First-principles data

Compound	Space group	System	Method	Remark	Result
alpha-aluminum(III) oxide	-	diffusion of interstitial Zn, path: the lowest for long-range travel, charge +2	r2SCAN	a rival form or path lies close; not checked against measurements	pressure derivative of the migration barrier, dE_m/dP 9.2 Å^3; strain derivative of the migration barrier for biaxial strain in the (001) plane (tensile positive) 16 meV/%; minimum strain derivative of the migration barrier over orientations, uniaxial stress along [100] (tensile strain positive) -17 meV/%; maximum strain derivative of the migration barrier over orientations, uniaxial stress along [100] (tensile strain positive) 25 meV/%
wurtzite AlN	P63mc	Ru migration by the interstitial mechanism, path: the lowest for long-range travel within one plane, charge +2	HSE06	a rival form or path lies close; not checked against measurements	pressure derivative of the migration barrier, dE_m/dP 6.3 Å^3; strain derivative of the migration barrier for biaxial strain in the (001) plane (tensile positive) 21 meV/%; minimum strain derivative of the migration barrier over orientations, uniaxial stress along [100] (tensile strain positive) -14 meV/%; maximum strain derivative of the migration barrier over orientations, uniaxial stress along [100] (tensile strain positive) 34 meV/%
hexagonal close-packed elemental ruthenium	-	diffusion of Ru-site vanadium via Ru vacancies, path: the lowest for long-range travel	PBEsol	a rival form or path lies close; this method missed its lab check	pressure derivative of the migration barrier, dE_m/dP 1.9 Å^3; strain derivative of the migration barrier for biaxial strain in the (001) plane (tensile positive) -71 meV/%; minimum strain derivative of the migration barrier over orientations, uniaxial stress along [100] (tensile strain positive) -62 meV/%; maximum strain derivative of the migration barrier over orientations, uniaxial stress along [100] (tensile strain positive) 23 meV/%
4H-SiC	P63mc	Al migration by the vacancy mechanism, path: the lowest for long-range travel within one plane, on Si's site, paired with a vacancy of Si, charge -1	r2SCAN	a rival form or path lies close; the pair may not be bound; not checked against measurements	pressure derivative of the migration barrier, dE_m/dP 10.7 Å^3
diamond cubic elemental silicon	-	diffusion of Si-site As via Si vacancies, path: the lowest for long-range travel, charge -1	HSE06	a change of spin could lower the barrier; the same calculation in r2SCAN missed its lab check	pressure derivative of the migration barrier, dE_m/dP -11.0 Å^3; dE_m/dε for in-plane biaxial strain, (001) plane (ε > 0 in tension, min. over orientations) 61 meV/%; maximum ∂E_m/∂ε_biax over orientations, (001) plane, tensile strain positive 105 meV/%; minimum strain derivative of the migration barrier over orientations, uniaxial stress along [110] (tensile strain positive) -38 meV/%; maximum strain derivative of the migration barrier over orientations, uniaxial stress along [110] (tensile strain positive) 96 meV/%
ferroelectric orthorhombic hafnium(IV) oxide	-	diffusion of interstitial C, path: the lowest for long-range travel along one line, charge -2	HSE06	a rival form or path lies close; not checked against measurements	pressure derivative of the migration barrier, dE_m/dP 4.1 Å^3; strain derivative of the migration barrier for biaxial strain in the (001) plane (tensile positive) -167 meV/%; change in migration barrier per unit tensile strain, uniaxial stress along [100] -26 meV/%
HfZrO4	Pc	F migration by the interstitial mechanism, an ordered alloy, path: the lowest for long-range travel along one line, charge -1	PBEsol	a rival form or path lies close; not checked against measurements	pressure derivative of the migration barrier, dE_m/dP 0.1 Å^3; strain derivative of the migration barrier for biaxial strain in the (001) plane (tensile positive) 64 meV/%; change in migration barrier per unit tensile strain, uniaxial stress along [100] 5 meV/%